Simulation summary

SevenNet-l3i5 (machine-learned potential) run on SrCd2CO [P3m1] finished: atomic volume = 19 Å³/atom